DFT results

Mg3ZnSe4 (space group R-3m) was studied in HSE06 hybrid DFT, where its calculated E_gap equals 1.77 eV.

B2Ba2MgO6 (space group C2/m) was studied in DD-r2SCANH, where its calculated E_gap equals 8.45 eV.